We ran r2SCAN+rVV10 on alpha-ZnLiPO4 and found that its cohesive energy is 4.96 eV per atom.

We ran r2SCAN+rVV10 on 1T-ZrS2 and found that its cohesive energy is 5.84 eV per atom. In experiments on it, the cohesive energy is 5.98 eV per atom (heats of formation).